Formula  Space group  System  Method  Lowest optical phonon at the zone centre (negative if imaginary) [cm⁻¹]
Ta2Nb3Hg  Cmmm  -  MACE-MPA-0 (machine-learned potential)  60.34
CClN  Pmmn  -  PBEsol+D3(BJ)  68.80
ScAgCd2  Fm-3m  -  DFT (PBEsol)  111.4
C7H7ClO4  P-1  under 0.5 GPa  rVV10  44.44
AuPbTeF  P4/nmm  -  BEEF-vdW  -50.17
ScPd6In2  P-62m  -  PET-MAD-S 1.6 (machine-learned potential)  42.97
FeCo5Ga6  Immm  -  PET-OMat-S (machine-learned potential)  111.4
NiRuCu3  Imm2  -  SevenNet-l3i5 (machine-learned potential)  70.47